α-cristobalite SiO2 cut along the (101) plane and hydroxylated to 4.9 Q³ Si–OH groups per nm², etch step (*O)2Si(OH)2 + HCOOH(g) → (*O)Si(OCHO)(OH)2 + *OH (HCOOH breaking the Si-O back bond; once the site has reacted with 1 H2O), 1.63 nm² cell by HSE06-D3(BJ)//r2SCAN+rVV10 with a ωB97M-V cluster correction (remark: not checked against measurements) → pre-reaction adsorption energy (negative = favorable) -0.83 eV, reaction energy from separated reactants to product 0.02 eV
m-HfO2, interstitial silver, net spin 0 μB at charge +3 and 1 μB at charge +2 by r2SCAN (remark: such barriers missed their lab check, and real ones can be far lower) → classical electron capture barrier at charge +3 from the configuration coordinate diagram 1.91 eV
beta-Si3N4 [P63/m], O on N's site next to O on N's site, in its lowest form at each charge by HSE06 (remark: not checked against measurements) → relaxation volume ΔV_rel of the 0 charge state 7.2 Å3, dE_f/dε for biaxial strain in the (001) plane, tension positive, q = 0 -224 meV/%, strain derivative of the defect formation energy for uniaxial stress along [100] (tensile strain positive), charge state 0, minimum over defect orientations -84 meV/%, dE_f/dε for uniaxial stress ∥ [100] (ε > 0 in tension, q = 0, max. over orientations) -48 meV/%
amorphous Ga-Zn oxide (Ga:Zn = 1:2), O atom (bonded to 1 Ga and 2 Zn; 2.99 Å from the defect) at an O vacancy holding one H (charge -1; as H on metal; the missing O was bonded to 1 Ga and 3 Zn; nearest metals Zn at 1.5 Å, Zn at 1.6 Å, Zn at 1.8 Å, Zn at 2.0 Å and Zn at 3.3 Å) by LAK on r2SCAN geometries (remark: such values missed their lab check; a learned potential made the glass; metals trap two of the electrons, and in HSE06 such forms are almost never as stable as charge +1; the sign means little, as η is near 1) → electric quadrupole coupling constant C_Q of the O-17 nucleus -3.68 MHz
amorphous InGaZnO4 of low density (5.24 g/cm³), defect-free by LAK on r2SCAN geometries (remark: such values missed their lab check; a learned potential made the glass) → mean absolute ¹⁷O quadrupolar coupling constant C_Q averaged over 8 quenched samples 3.77 MHz, mean ¹⁷O QCC magnitude (C_Q, lowest of 8 quenched configurations) 3.59 MHz, upper end of the range of mean ¹⁷O C_Q magnitudes across 8 quenched samples 3.92 MHz, scatter (1σ) of the mean size of the quadrupole coupling C_Q of ¹⁷O (over 8 quenched samples) 0.11 MHz, mean size of the quadrupole coupling C_Q of ⁶⁷Zn (mean over 8 quenched samples) 26.0 MHz, mean size of the quadrupole coupling C_Q of ⁶⁷Zn (lowest of 8 quenched samples) 23.3 MHz
the reaction Mo(C6H6)(CO)3* → Mo(C6H6)(CO)2* + CO* on Mo(110) precovered with 11.4 O per nm², 1.75 nm² cell by harmonic transition-state theory on optB88-vdW//rev-vdW-DF2 (remark: the same calculation in rev-vdW-DF2 missed its lab check on clean surfaces' barriers; the layer rearranges into a higher form than its reference, and a lower one may exist; the layer has a lower arrangement that the search missed) → log₁₀ of the forward rate constant kf (s⁻¹) at 200 °C 8.7, log₁₀ of the forward rate constant kf (s⁻¹) at 300 °C 9.4, log₁₀ of the forward rate constant kf (s⁻¹) at 400 °C 9.9, common logarithm of the rate constant of the back reaction in s⁻¹ per site, at 300 °C and unit coverages 1.3
3C-SiC [F-43m], strontium replacing silicon by r2SCAN with HSE06 band edges → maximum stable charge state, q_max 2 e, lowest charge state that is stable -1 e
pseudomorphic magnesium on a bare TaC (100) surface by r2SCAN+rVV10 (remark: this method missed its lab check on wetting) → energy change per atom on transferring metal from its unstrained bulk to monolayer 1 (negative when it wets) -0.28 eV, energy cost per atom of growing monolayer 2 from strain-free bulk metal -0.03 eV, energy cost per atom of growing monolayer 3 from strain-free bulk metal 0.04 eV, change in surface energy on adding the first monolayer, relative to the bulk metal -0.45 J m-2, Eb per atom at 1 ML vs. free atoms (positive = bound) 2.09 eV